r2SCAN+U, quasi-harmonic to first order run on calcium tungsten oxide in #88 finished: directionally averaged coefficient of linear thermal expansion αL at 300 K from r2SCAN+U = 11.9 ×10⁻⁶ K⁻¹, linear expansion coefficient α averaged over 300–1000 K using r2SCAN with a Hubbard U correction = 13.2 ×10⁻⁶ K⁻¹, mean Grüneisen coefficient at 300 K using Hubbard-corrected r2SCAN = 1.22, thermal pressure coefficient (∂P/∂T)_V at 300 K (r2SCAN+U) = 2.91 MPa/K; vs measured: linear thermal expansion coefficient = 14.1 10⁻⁶/K (scheelite, polycrystal, 298 to 1123 K, dilatometry), Grüneisen parameter = 1.177 (tetragonal, 293 K, Hill average of single-crystal elastic constants)